Task: estimate the PET-OMat-S+D3(BJ) (machine-learned potential) result for trigonal Ga$_8$TeSe$_7$ [P3m1] ((0001) plane strained biaxially by -1.6%).
Answer: volume per atom 25 Å³ per atom

Q: What does DFT-PBE give for orthorhombic Sm$_2$NiSi$_4$ [Cmcm]?
A: The formation energy per atom is -0.5 eV atom⁻¹.

Task: estimate the DFT (LDA) result for tetragonal GaGeSbTe$_4$ [I$\bar{4}$m2].
Answer: formation energy per atom 0.0 eV atom⁻¹

Q: What does DFT-PBEsol give for NbMoCN [P3m1] (P3m1 order with 62% unlike pairs) (remark: doubtful: it includes the strain energy of another functional's geometry)?
A: The ΔE relative to the P3m1 ordered structure (25% unlike pairs) is 12.62 meV atom⁻¹.